Simulation summary

KMnO2 (space group P2/c) | DFT (PBEsol) | calculated band gap: 1.81 eV
Mg4InGaSb2N8 (space group Pm) | DD-RSH-CAM | calculated band gap: 2.92 eV
La1 Li2 Te4 Y1 (space group P2/m) | HISS | calculated band gap: 1.88 eV
Hf1 Lu1 O6 Sb1 (space group P312) | HSE06 hybrid DFT | calculated band gap: 4.97 eV